According to r²SCAN-L, cubic Sr2TaRuO6 (Fm-3m) has a density of states within about 0.4 eV of the Fermi energy of 0.324 states/eV per atom, a spin polarization near E_F of -63.56 % and a highest spin moment of any atom of 0.759 Bohr magnetons.

According to r2SCAN, Zr substituting for Ti in B19 TiPt (Pmma) (12.5% Zr) has a density of states within about 0.4 eV of the Fermi energy of 0.857 states/eV per atom.

At the OFR2 level, a Ta dopant on a Ca site (Ta_Ca) in rhombohedral Ba4SrCa2 (R-3m) (12.5% Ta-doped) shows a density of states within about 0.4 eV of the Fermi energy of 1.480 states/eV per atom.

According to HSE06, Mn4PdNi5 (Pmmm) (remark: doubtful: it relaxed to a cell whose proportions differ from the given one's by over 8%) has a density of states within about 0.4 eV of the Fermi energy of 0.179 states/eV per atom, a spin polarization near E_F of 31.84 % and a highest spin moment of any atom of 4.087 Bohr magnetons.

According to r²SCAN+SOC, a neutral Pd interstitial in Sr2Ca6IrPd (Fm-3m) (30-atom cell) has a density of states within about 0.4 eV of the Fermi energy of 0.658 states/eV per atom.

At the LDA level, a Sc dopant on a Nb site (Sc_Nb) in B1 NbC (1 out of 16) shows a density of states within about 0.4 eV of the Fermi energy of 0.365 states/eV per atom.

According to WC, orthorhombic FeCo5Al6 (Cmmm) has a density of states within about 0.4 eV of the Fermi energy of 0.446 states/eV per atom.

According to r²SCAN+SOC, V substituting for Ti (site 3 of 3) in Ti3CrAl2C2 (P3m1) (1 in 12) has a density of states within about 0.4 eV of the Fermi energy of 0.490 states/eV per atom.

According to PBEsol, cubic ScPdNi4 (F-43m) has a density of states within about 0.4 eV of the Fermi energy of 1.294 states/eV per atom.

At the PBEsol level, Y2Pt2Ga3 (P-1) shows a density of states within about 0.4 eV of the Fermi energy of 0.544 states/eV per atom.

At the r2SCAN level, an Ag dopant on an Ir site (Ag_Ir) (next to 2 Fe, 8 Ir and 2 Pt) in tetragonal FeIr6Pt (P4/mmm) (1 out of 24) shows a density of states within about 0.4 eV of the Fermi energy of 0.998 states/eV per atom, a spin polarization near E_F of 14.60 %, a cell spin magnetic moment of 12.61 Bohr magnetons and a highest spin moment of any atom of 3.273 Bohr magnetons.

According to r²SCAN+D4, a Zn dopant on a Be site (Zn_Be) (11-fold site) in tetragonal Be4B (P4/nmm) (12.5% Zn-doped) has a density of states within about 0.4 eV of the Fermi energy of 0.095 states/eV per atom.

At the PBEsol level, a neutral Ti vacancy (site 3 of 3) in NaTi5Se8 (C2/m) (28-atom cell) shows a density of states within about 0.4 eV of the Fermi energy of 0.553 states/eV per atom.

At the HSE06 level, neutral antisite Al on the Si sublattice (Al_Si) in trigonal La3AuAl3Si2 (P31m) (27-atom simulation cell) shows a density of states within about 0.4 eV of the Fermi energy of 0.352 states/eV per atom.

According to PBEsol, a Sc dopant on a Pt site (Sc_Pt) in L12 FePt3 (Pm-3m) (1 out of 24) (remark: not the ground state) has a density of states within about 0.4 eV of the Fermi energy of 1.021 states/eV per atom, a spin polarization near E_F of -43.12 % and a highest spin moment of any atom of 3.227 Bohr magnetons.

According to PBEsol, Ti17Sn (P6/mmm) (close pair) has a density of states within about 0.4 eV of the Fermi energy of 1.097 states/eV per atom and an energy change ΔE on forming the pair from isolated defects of 0.630 eV.